When CdSnZn2O4 (Pm) is calculated with DD-RSH-CAM, the calculated largest spacing between adjacent energy levels near the Fermi level is 1.704 eV and the calculated electronic gap between occupied and empty levels is 1.704 eV.
When Ir8Pt (I4/mmm) is calculated with r2SCAN+rVV10, the electronic DOS in a window of about ±0.2 eV centered on the Fermi energy is 0.981 states/eV per atom.
When the (100) surface of YZnNiGe2 (I-4m2) (4.0 Å film) is calculated with r2SCAN+rVV10 (remark: doubtful), the electronic DOS in a window of about ±0.2 eV centered on the Fermi energy is 0.310 states/eV per atom.
When Cd substituting for Ge in Y5Ge3 (P63/mcm) (1 in 12) is calculated with r²SCAN, the substitution energy is 2.14 eV.
When the neutral point defect Se_S (site 5 of 5) in Hf2Ta2S5Se3 (P3m1) (36-atom cell) is calculated with r2SCAN+D3(BJ), the electronic DOS in a window of about ±0.4 eV centered on the Fermi energy is 0.330 states/eV per atom.
When Na3LiO4 (Cm) is calculated with PBEsol, the ΔEf is -1.14 eV atom⁻¹.
When the neutral point defect Nb_Ru in RuNbO4 (R-3m) (24-atom cell) is calculated with PBEsol, the electronic DOS in a window of about ±0.4 eV centered on the Fermi energy is 0.732 states/eV per atom.
We ran r²SCAN on the neutral point defect V_Si in Au6Si (P4/mmm) (28-atom cell, Si-rich) (remark: doubtful) and found that its energy of formation is 0.45 eV.
When LaNiGe3 (I4mm) is calculated with HSE06, the electronic DOS in a window of about ±0.2 eV centered on the Fermi energy is 0.193 states/eV per atom.
We ran HSE06 on Ag2In3 (P4/mbm) (remark: doubtful: it includes the strain energy of another functional's geometry) and found that its ΔEf is 0.03 eV atom⁻¹.
We ran r2SCAN+rVV10 on the neutral point defect V_Sc (next to 3 Co, 4 Pd, 6 Sc and 1 Zn) in Sc4CoPd2Zn (R-3m) (32-atom cell) and found that its electronic DOS in a window of about ±0.4 eV centered on the Fermi energy is 0.576 states/eV per atom.
When the MoAl(100) surface (P4/nmm) (6.4 Å film) is calculated with PBEsol, the work function is 4.17 eV.
We ran r²SCAN on the neutral point defect Vac_V in scandium vanadate (P2/c) (48-atom cell) and found that its net magnetic moment of the simulation cell (spin only) is 5 μB and its maximum atom-resolved spin moment is 1.291 μB.
When a (100)-oriented film of Na2Tl3Br5 (about 13 Å thick (on the ordered crystal's own axes), with Cs for the outermost Tl) is calculated with r²SCAN, the IP is 4.88 eV.
We ran r2SCAN+D3(BJ) on a neutral Y-on-Mg antisite in MgY2N (P63/mmc) (32-atom cell) and found that its electronic DOS in a window of about ±0.4 eV centered on the Fermi energy is 0.834 states/eV per atom.
When the point defect O_P (4-fold site) in LaCu4P3 (P4/mmm) (1 in 12) is calculated with SevenNet-0 (machine-learned potential), the substitution energy is -0.30 eV.